formula & space group & theory & V/N [Å^3/atom] \\
\hline
RbK2O(NO2) & I4cm & r²SCAN & 20.3 \\
BaInCrF$_6$ & P3m1 & r2SCAN+U & 14.9 \\
Rb2HPO3 & Pnma & r²SCAN & 18.0 \\
CrP$_2$O$_7$ & C2 & r2SCAN+U & 10.9 \\
Br$_7$Rb$_4$U & C2/m, monoclinic & r2SCAN+U & 44.1 \\
NiPt5As & P4/mmm & r²SCAN & 15.5 \\
Co$_2$ZnIn & Pmmm & r²SCAN & 14.1 \\
Y$_4$Se$_3$S$_2$ & C2/m & r2SCAN+rVV10 & 25.3 \\
RhPd$_7$Pt$_4$ & P$\bar{3}$m1 & r²SCAN & 15.0 \\
K$_4$AgF$_5$ & I4/m & r²SCAN & 17.9 \\
C$_{23}$H$_{14}$Br$_2$O & P$\bar{1}$ & r2SCAN+rVV10 & 10.9 \\
LaScAgZn & F-43m & r²SCAN & 23.5 \\
ZrTa2 & P63/mmc & r²SCAN & 20.0 \\
Ca$_2$Cu$_7$Zn & P$\bar{4}$m2 & r²SCAN & 16.4 \\
Rb$_2$AgFeBr$_6$ & Fm$\bar{3}$m & r2SCAN+U+rVV10 & 30.0 \\
Zr$_2$IrSi$_2$ & Immm & r²SCAN & 16.7 \\
LaIr$_2$Al$_5$ & Immm & r²SCAN & 18.5 \\
niobium dioxide & I4$_1$/a & r²SCAN & 11.7 \\
BaMg$_2$AgZn & I4mm & r²SCAN & 26.3 \\
SrMg$_5$ & P6/mmm & r²SCAN & 27.9 \\
PtVS$_2$ & R$\bar{3}$m & r²SCAN & 15.7 \\
Hf$_5$ZrN$_6$ & C2/m & r²SCAN & 11.7 \\
BaAu2SnS4 & I222 & r2SCAN+rVV10 & 25.9 \\
Cr4Zn2CN & P-3m1 & r²SCAN & 11.5 \\